First-principles data

| formula | case | theory | remark | result |
|---|---|---|---|---|
| gaseous Rh(SiH3) | name: (silyl)rhodium | PBE0-D3(BJ)//ωB97X-D3(BJ) | not checked against measurements | vertical ionization energy 8.36 eV; adiabatic ionization energy (the cation is rearranged) 7.37 eV; vertical electron affinity 1.23 eV; adiabatic electron affinity 1.35 eV; anion vertical detachment energy 1.45 eV |
| gaseous Cu(hfac)(vtms) | name: (hexafluoroacetylacetonato)(vinyltrimethylsilane)copper | PBE0-D3(BJ)//ωB97X-D3(BJ) | not checked against measurements; the double hybrid and the other functionals disagree | vertical ionization energy 8.67 eV; adiabatic ionization energy 8.11 eV |
| gaseous Se(OH)(OiPr) | name: hydroxo(isopropoxo)selenium | CCSD(T)//ωB97X-D3(BJ) | not checked against measurements | vertical ionization energy 8.73 eV; adiabatic electron affinity 0.72 eV; anion vertical detachment energy 2.70 eV |
| gaseous La(vinyl)Cl2 | name: dichloro(vinyl)lanthanum | ωB97M-V//ωB97X-D3(BJ) | not checked against measurements | vertical ionization energy 9.55 eV; adiabatic ionization energy (the cation is rearranged) 8.30 eV; vertical electron affinity 0.81 eV; adiabatic electron affinity 0.97 eV; anion vertical detachment energy 1.11 eV |
| gaseous BH2(SiH3) | name: (silyl)borane | ωB97M-V//ωB97X-D3(BJ) | not checked against measurements | vertical ionization energy 10.91 eV; adiabatic ionization energy 9.58 eV; vertical electron affinity 0.52 eV; adiabatic electron affinity 0.78 eV; anion vertical detachment energy 0.90 eV |
| gaseous TaHCl2 | name: dichlorohydridotantalum | ωB97M-V//ωB97X-D3(BJ) | not checked against measurements | vertical ionization energy 8.10 eV; adiabatic ionization energy 7.83 eV; vertical electron affinity 1.00 eV |
| gaseous Co(SiCl3)(CO)4 | name: tetracarbonyl(trichlorosilyl)cobalt | PBE0-D3(BJ)//ωB97X-D3(BJ) | not checked against measurements; the double hybrid and the other functionals disagree | vertical ionization energy 8.96 eV; adiabatic ionization energy 8.17 eV; vertical electron affinity 0.81 eV; adiabatic electron affinity 1.64 eV; anion vertical detachment energy 2.74 eV |
| gaseous WF2Cl | name: chlorodifluorotungsten | ωB97M-V//ωB97X-D3(BJ) | not checked against measurements | vertical ionization energy 8.82 eV; vertical electron affinity 1.29 eV; adiabatic electron affinity 1.35 eV; anion vertical detachment energy 1.43 eV |
| gaseous SnOBr | name: bromooxotin | r²SCAN-D4//ωB97X-D3(BJ) | not checked against measurements | vertical ionization energy 9.79 eV; adiabatic ionization energy (the cation is rearranged) 8.47 eV; vertical electron affinity 2.80 eV; adiabatic electron affinity 3.20 eV; anion vertical detachment energy 3.40 eV |
| gaseous Al(NCO) | name: (isocyanato)aluminium | CCSD(T)//ωB97X-D3(BJ) | not checked against measurements | vertical ionization energy 9.35 eV; adiabatic ionization energy 9.14 eV |
| gaseous YCl2(NCO) | name: dichloro(isocyanato)yttrium | CCSD(T)//ωB97X-D3(BJ) | not checked against measurements | vertical ionization energy 10.98 eV; adiabatic ionization energy 10.46 eV; vertical electron affinity 1.43 eV; adiabatic electron affinity 1.61 eV; anion vertical detachment energy 1.81 eV |
| gaseous IrH(CO)2 | name: dicarbonylhydridoiridium | r²SCAN-D4//ωB97X-D3(BJ) | not checked against measurements | vertical ionization energy 8.65 eV; adiabatic ionization energy 8.36 eV; vertical electron affinity 1.42 eV; adiabatic electron affinity 1.83 eV; anion vertical detachment energy 2.26 eV |
| gaseous ReOF2 | name: difluorooxorhenium | B2GP-PLYP-D3(BJ)//ωB97X-D3(BJ) | not checked against measurements; spin-contaminated | vertical ionization energy 9.83 eV |
| gaseous ZnI | name: zinc monoiodide | PBE0-D3(BJ)//ωB97X-D3(BJ) | not checked against measurements | vertical ionization energy 8.38 eV; adiabatic ionization energy 8.35 eV; adiabatic electron affinity 2.23 eV |
| gaseous PdI | name: palladium monoiodide | CCSD(T)//ωB97X-D3(BJ) | not checked against measurements; includes a large, rough spin-orbit shift | vertical ionization energy 8.68 eV; adiabatic electron affinity 2.32 eV |
| gaseous RuMeF3 | name: trifluoro(methyl)ruthenium | ωB97M-V//ωB97X-D3(BJ) | not checked against measurements; a ground state's spin is unsure | vertical ionization energy 10.31 eV; vertical electron affinity 2.24 eV; adiabatic electron affinity 3.17 eV |
| gaseous WCl5(SH) | name: pentachloro(sulfanyl)tungsten | ωB97M-V//ωB97X-D3(BJ) | not checked against measurements | vertical ionization energy 10.04 eV; adiabatic ionization energy 9.13 eV |
| gaseous FeF2 | name: iron difluoride | r²SCAN-D4//ωB97X-D3(BJ) | not checked against measurements | vertical ionization energy 10.56 eV; adiabatic ionization energy 10.38 eV; vertical electron affinity 1.53 eV; adiabatic electron affinity 1.53 eV; anion vertical detachment energy 1.66 eV |
| gaseous XeF3 | name: xenon trifluoride | B2GP-PLYP-D3(BJ)//ωB97X-D3(BJ) | not checked against measurements | vertical ionization energy 12.23 eV; adiabatic ionization energy 10.76 eV; vertical electron affinity 3.86 eV; adiabatic electron affinity 4.36 eV; anion vertical detachment energy 4.58 eV |
| gaseous SiMe(NCO) | name: (isocyanato)(methyl)silicon | r²SCAN-D4//ωB97X-D3(BJ) | not checked against measurements | vertical ionization energy 8.42 eV; adiabatic ionization energy 8.04 eV; vertical electron affinity 0.86 eV; adiabatic electron affinity 1.04 eV; anion vertical detachment energy 1.22 eV |
| gaseous SiHF | name: fluorosilylene | r²SCAN-D4//ωB97X-D3(BJ) | this method's mean absolute error is over its lab check's limit | vertical ionization energy 9.45 eV; adiabatic electron affinity 0.97 eV |
| gaseous LaCl3(SMe2) | name: trichloro(dimethyl sulfide)lanthanum | r²SCAN-D4//ωB97X-D3(BJ) | not checked against measurements | vertical ionization energy 9.55 eV; adiabatic ionization energy 8.59 eV; vertical electron affinity 0.37 eV; adiabatic electron affinity 0.87 eV; anion vertical detachment energy 1.28 eV |
| gaseous ZnCl(StBu) | name: (tert-butanethiolato)chlorozinc | ωB97M-V//ωB97X-D3(BJ) | not checked against measurements | vertical ionization energy 8.98 eV; adiabatic ionization energy 8.82 eV; adiabatic electron affinity 0.83 eV; anion vertical detachment energy 1.93 eV |